DFT results

Rb<sub>4</sub>ScPu<sub>3</sub>Se<sub>8</sub> (R-3m, #166) by r2SCAN+rVV10 => number of electrons in occupied 4p states per Rb atom 6.0, rubidium 4p band centre (filled states only, valence band top at zero) -11.56 eV, number of electrons in occupied 3d states per Sc atom 1.5, number of electrons in occupied 6d states per Pu atom 2.0, number of electrons in occupied 5f states per Pu atom 5.3, plutonium 5f band centre (filled states only, valence band top at zero) -0.74 eV